fcc Ca / GGA-PBE / elastic constant C44: 14.17 GPa / Poisson's ratio (Hill average): 0.298 / longitudinal speed of sound in a polycrystal: 4.240 km/s / transverse speed of sound in a polycrystal: 2.273 km/s / elastic Debye temperature: 217.2 K [measured: C44 = 14 GPa (single crystal), Poisson's ratio = 0.31 (fcc, polycrystal), longitudinal speed of sound = 4180 m/s (fcc (A1), 348 K), transverse speed of sound = 2210 m/s, or 2.21 km/s (fcc (A1), 348 K), Debye temperature = 226 K (calorimetric, heat capacity Debye fit)]